DFT results

Formula, Symmetry, Method, Formation energy [eV/atom]
Co3Zn, P-6m2, HSE06 hybrid DFT, -0.1
Si3CO8, C2, DFT (PBEsol), -2.4
orthorhombic ordered K0.5Na0.5CaFBr2, "Amm2, #38", r2SCAN meta-GGA, -2.7
Sr2YNbO6, C2/m, r2SCAN meta-GGA, -3.4